When the (100) face of Cu8Ir [I4/mmm] (7.6 Å thick film) is calculated with DFT-HSE06, the calculated band gap is 0.0 eV.
When GaScMg [P63/mmc] is calculated with HSE12s, the calculated band gap is 0.0 eV.
When the (010) face of SnNb [Cmcm] (10.2 Å thick film) is calculated with PBEsol+DMFT, the calculated band gap is 0.0 eV.
We ran HSE12s on Nb2Te3 [P21/m] and found that its calculated band gap is 0.0 eV.
We ran HISS on the (100) face of Sc2YN3 [Pmmn] (6.5 Å thick film) and found that its calculated band gap is 2.3 eV.
When the (11-20) face of ScKSe2 [R-3m] (5.9 Å thick film) is calculated with HISS, the calculated band gap is 2.6 eV.
We ran r²SCAN+rVV10 on Cu6Pt [R-3] and found that its calculated band gap is 0.0 eV.
When rock-salt GaN [Fm-3m] is calculated with HSE12, the calculated band gap is 2.3 eV. When GaN (phase not stated) is measured, the band gap is 3.5 eV (direct, at low temperature).